DFT results

Compound  Symmetry  Case  Method  Remark  Result
LaIrRhSb2  P4/nmm  -  PBEsol  -  electronic density of states near the Fermi level (within about 0.4 eV) 0.635 states/eV per atom
Mo₃Ru  Pm3̄n  -  HSE06  -  electronic density of states near the Fermi level (within about 0.4 eV) 0.838 states/eV per atom
SrNiSi₂  R3m  -  BEEF-vdW  -  electronic density of states near the Fermi level (within about 0.4 eV) 0.355 states/eV per atom
Sr2CaAu2  P4/mbm  -  MS-B86bl  -  electronic density of states near the Fermi level (within about 0.4 eV) 0.577 states/eV per atom
Mg₂LaAg  F4̄3m  potassium incorporated on the lanthanum sublattice, 1 in 8  HSE06  -  electronic density of states near the Fermi level (within about 0.4 eV) 0.553 states/eV per atom
Ti₈GaC₄  I4/m  zirconium incorporated on the titanium sublattice (site 2 of 2), 6.25% Zr  LDA  -  electronic density of states near the Fermi level (within about 0.4 eV) 0.626 states/eV per atom
Au₂InSn₃  P6̄m2  antimony incorporated on the tin sublattice (site 4 of 4), 1 in 18  r2SCAN+D3(BJ)-ATM  -  electronic density of states near the Fermi level (within about 0.4 eV) 0.416 states/eV per atom
Ti₂Pt₉In  P4/mmm  -  LDA  -  electronic density of states near the Fermi level (within about 0.4 eV) 0.422 states/eV per atom
In₄Sc₂Ag₅Pd  I4mm  -  vdW-DF-cx  -  electronic density of states near the Fermi level (within about 0.4 eV) 0.360 states/eV per atom
Hf5NbN6  P-6m2  neutral Nb vacancy, 48-atom cell  MS-PBEl  -  electronic density of states near the Fermi level (within about 0.4 eV) 0.256 states/eV per atom
Mg₅Rh₄Bi  P4/mmm  platinum incorporated on the rhodium sublattice (14-fold site), 1 in 16  rev-vdW-DF2  -  electronic density of states near the Fermi level (within about 0.4 eV) 0.499 states/eV per atom
Ru₂CoAgAl₄  R3̄m  neutral aluminum vacancy (14-fold site), 32-atom cell  r2SCAN  -  electronic density of states near the Fermi level (within about 0.4 eV) 0.282 states/eV per atom
Au2Ag5Zn4  C2/m  Ga substituting for Zn (next to 7 Ag, 2 Au and 3 Zn), 1 in 12  PBEsol  -  electronic density of states near the Fermi level (within about 0.4 eV) 0.231 states/eV per atom
Zr₄RuPd  P4/mmm  neutral zirconium vacancy (13-fold site), 24-atom cell  GAM  -  electronic density of states near the Fermi level (within about 0.4 eV) 1.091 states/eV per atom
UAsS  P4/nmm  neutral hydrogen interstitial, 24-atom cell  LDA  -  electronic density of states near the Fermi level (within about 0.4 eV) 1.646 states/eV per atom; degree of spin polarisation around E_F 55.30 %; net magnetic moment of the simulation cell (spin only) 15.93 μ_B; maximum local spin moment 1.617 μ_B
rock-salt ThC  -  boron incorporated on the carbon sublattice, 1 in 16  r2SCAN+D3(BJ)  -  electronic density of states near the Fermi level (within about 0.4 eV) 0.460 states/eV per atom
In₃GaP₂Sb₂  R3m  silicon incorporated on the gallium sublattice, 1 in 4  PBEsol  -  electronic density of states near the Fermi level (within about 0.4 eV) 0.156 states/eV per atom
Cr3Si  Pm-3n  Mn substituting for Si, 1 in 8  r2SCAN+rVV10  -  electronic density of states near the Fermi level (within about 0.4 eV) 0.669 states/eV per atom; degree of spin polarisation around E_F 1.77 %; net magnetic moment of the simulation cell (spin only) 2.769 μ_B; maximum local spin moment 2.692 μ_B
Hf3Ta2NbC6  P-1  B substituting for C (next to 3 Hf, 2 Nb and 1 Ta), 1 in 12  HSE06  -  electronic density of states near the Fermi level (within about 0.4 eV) 0.217 states/eV per atom
HfV₃C₄  R3̄m  neutral vanadium vacancy (site 1 of 2), 32-atom cell  PBEsol  -  electronic density of states near the Fermi level (within about 0.4 eV) 0.423 states/eV per atom
Fe₂Ga₂S₅  P6₃/mmc  -  r2SCAN+rVV10  not the ground state  electronic density of states near the Fermi level (within about 0.4 eV) 0.481 states/eV per atom; degree of spin polarisation around E_F -96.48 %; maximum local spin moment 3.577 μ_B
Ti4CuGaN2  P-6m2  neutral Ti vacancy (site 1 of 2), 32-atom cell  PBEsol  -  electronic density of states near the Fermi level (within about 0.4 eV) 0.597 states/eV per atom
K₂MgCoH₆  P3̄  neutral lithium interstitial, 30-atom cell  PBEsol+SOC  -  electronic density of states near the Fermi level (within about 0.4 eV) 0.251 states/eV per atom
BaAuP  P6₃/mmc  tin incorporated on the phosphorus sublattice, 12.5% Sn  HSE06  -  electronic density of states near the Fermi level (within about 0.4 eV) 0.135 states/eV per atom